HSE06 on r2SCAN geometries run on Si₃Ge in the P-4m2 structure with 1.04% substitution of Si by Sn (3.8×10²⁰ cm⁻³), ordered alloy, periodic neutral dopants, site beside 2 Si and 2 Ge, undoped r2SCAN lattice, site symmetry mm2, no SOC (remark: not checked against measurements; another form is close in energy, and other methods may prefer it) finished: energy of the conduction valley at 0.33 of the way from Γ to Z relative to the band edge (undoped host) = 0.180 eV, change on doping in the energy of the conduction valley at 0.33 of the way from Γ to Z relative to the band edge = 0.001 eV
TASK on r2SCAN geometries run on Si₃Ge in the P-4m2 structure with 0.521% substitution of Si by Bi (1.9×10²⁰ cm⁻³), ordered alloy, periodic neutral dopants, site beside 2 Si and 2 Ge, undoped r2SCAN lattice, site symmetry mm2, no SOC (remark: not checked against measurements; another form is close in energy, and other methods may prefer it) finished: energy of the conduction valley at 0.33 of the way from Γ to Z relative to the band edge (undoped host) = 0.254 eV, change on doping in the energy of the conduction valley at 0.33 of the way from Γ to Z relative to the band edge = -0.023 eV